Simulation summary

- Rb2AgRhCl6 (P-3m1): HISS effective mass of electrons 1.30 m_0
- Cd2Si2SbPAs2 (C2): r2SCAN effective mass of electrons 0.11 m_0
- Hf3S2Se2Te2 (C2), sheet, 1 layer: rev-vdW-DF2 effective mass of electrons 0.33 m_0
- Hf<sub>2</sub>RuPdBi<sub>2</sub> (I-42d): v2-sregTM effective mass of electrons 0.18 m_0
- Hf<sub>2</sub>ZrS<sub>4</sub>Se<sub>2</sub> (C2): MGGAC (remark: doubtful) effective mass of electrons 0.63 m_0
- K<sub>2</sub>PtTeSe (C2/m): MS-PBEl (remark: doubtful) effective mass of electrons 0.45 m_0
- La<sub>3</sub>Al<sub>5</sub>SnO<sub>14</sub> (P321): PBEsol effective mass of electrons 0.50 m_0
- Na3LiO4 (Cm): AM05 effective mass of electrons 0.97 m_0
- RbSbTe<sub>2</sub> (R3m): r2SCAN effective mass of electrons 0.16 m_0
- Mg<sub>4</sub>Cd<sub>6</sub>Se<sub>3</sub>STe<sub>6</sub> (C2): PBEsol effective mass of electrons 0.12 m_0
- SrY<sub>2</sub>Te<sub>4</sub> (Cmcm): PBEsol (remark: doubtful: the gap is so narrow that the bands may be inverted) effective mass of electrons 0.41 m_0
- Ti3MnO8 (Cm): r2SCAN (remark: doubtful) effective mass of electrons 0.77 m_0
- SbAt3 (R-3), sheet, 1 layer: HSE06+D3(BJ) effective mass of electrons 0.24 m_0
- RaAg<sub>2</sub>SnSe<sub>4</sub> (I222): r2SCAN+SOC effective mass of electrons 0.25 m_0
- CsRb<sub>3</sub>Ca<sub>2</sub>H<sub>8</sub> (Amm2): r2SCAN effective mass of electrons 0.79 m_0
- NaAg<sub>3</sub>ZrSe<sub>3</sub>S (R3m): r2SCAN effective mass of electrons 0.31 m_0
- MgPSe<sub>3</sub> (R-3), 2D sheet, layer count 2: MVS effective mass of electrons 0.43 m_0
- Li3AlGa2O6 (C2/m): PBEsol effective mass of electrons 0.45 m_0
- Ca2BiF (P21/c): vdW-DF3-opt1 effective mass of electrons 0.12 m_0
- Cu2ZnCl4 (I-42m): PBEsol+U effective mass of electrons 0.35 m_0
- Ac<sub>4</sub>CuAg<sub>3</sub>O<sub>4</sub>SeS<sub>3</sub> (Cm): r2SCAN effective mass of electrons 0.29 m_0
- CsIF (I4/mmm): HSE12 effective mass of electrons 0.98 m_0
- Ge3S2I2 (C2/m), sheet, 2 layers: r2SCAN effective mass of electrons 0.15 m_0
- Cs<sub>3</sub>RbPd<sub>2</sub>Se<sub>4</sub> (Cm): vdW-DF-cx effective mass of electrons 0.87 m_0